* monoclinic Ta2Nb4CN5 (C2/m, no. 12): HSE06 calculated bandgap 0.00 eV
* tetragonal SrGaAlSe4 (P4/nbm, no. 125), (101) face, t_film = 9.6 Å: PET-OMat-S+D3(BJ) (machine-learned potential) surface energy σ 0.72 J m⁻²
* tetragonal Er2RuAu3Sn2 (P-4m2, no. 115): PET-OMat-S (machine-learned potential) Debye characteristic temperature from elastic data 125.3 K
* HgZn2S2Se (P3m1), neutral Zn vacancy (site 1 of 4), 36-atom cell, from the pure elements: PET-MAD-S 1.6 (machine-learned potential) formation enthalpy 3.54 eV
* hexagonal NbCu2 (P6/mmm, no. 191), (11-20) face, t_film = 10.6 Å: mBEEF (remark: doubtful: it includes the strain energy of another functional's geometry) surface energy σ 2.19 J m⁻²
* Ga3Al2P5 (C2), (100) surface, 17.2 Å film: LDA IP 4.98 eV
* triclinic PdNF (P-1, no. 2), neutral F-site vacancy (VF), 36-atom supercell: PBEsol mean outward NN displacement Δr around the defect -0.031 Å, maximum change in position of a host atom 0.120 Å
* rhombohedral Ba2NiCu (R3m, no. 160), (11-20) face, t_film = 6.4 Å: SOGGA WF 2.45 eV
* monoclinic VNbO4 (P2/c, no. 13): v2-sregTM largest single-site spin moment (m_max) 1.750 Bohr magnetons
* cubic PdNi7 (Fm-3m, no. 225): PBEsol electronic density of states near the Fermi level (within about 0.4 eV) 1.514 states/eV per atom, largest single-site spin moment (m_max) 0.720 Bohr magnetons
* tetragonal TaPt8 (I4/mmm, no. 139), (110) face, t_film = 5.9 Å: WC electronic density of states near the Fermi level (within about 0.2 eV) 0.969 states/eV per atom
* InAlPSb (Pmc21), neutral In vacancy, 32-atom cell, from the pure elements: r²SCAN (remark: doubtful) formation enthalpy 2.45 eV